First-principles data

* WRu3Si2 (#123), (103) surface: RPBE CO adsorption energy (RPBE) -1.653 eV